Calculated properties

At the RPBE level, Ru at the Si site of the Σ5 (310) symmetric tilt grain boundary about [001] in fluorite CoSi2 (solute coverage 1.12 atoms/nm²) (remark: not checked against measurements; a lower structure may exist) shows an E_seg at the most stable site vs. the same site type in bulk CoSi2 (negative if bound) of -1.20 eV.